Computed values

We ran r2SCAN+U (on a learned potential's structures, which DFT didn't relax again where its forces were small, with any size correction from that potential's own relaxations) on Sr2Cr2F10·H2O (space group Cmce) (remark: here with no correction for the supercell's size) and found that its migration barrier for F by vacancies along the easiest path is 0.734 eV.
We ran r2SCAN+U (on a learned potential's structures, which DFT didn't relax again where its forces were small, with any size correction from that potential's own relaxations) on KFeF3 (space group Cmmm) and found that its migration barrier for F by vacancies along the easiest path is 0.278 eV.
We ran r2SCAN+U (on a learned potential's structures, which DFT didn't relax again where its forces were small, with any size correction from that potential's own relaxations) on MgWF6 (space group R-3) and found that its migration barrier for F by vacancies along the easiest path is 0.27 eV.
We ran r2SCAN+U (on a learned potential's structures, which DFT didn't relax again where its forces were small, with any size correction from that potential's own relaxations) on Li2WF6 (space group P-31m) (remark: here with no correction for the supercell's size) and found that its migration barrier for F by vacancies along the easiest path is 0.367 eV.
When CaFeF5 (space group P21/c) is calculated with r2SCAN+U (on a learned potential's structures, which DFT didn't relax again where its forces were small, with any size correction from that potential's own relaxations), the migration barrier for F by vacancies along the easiest path is 0.749 eV.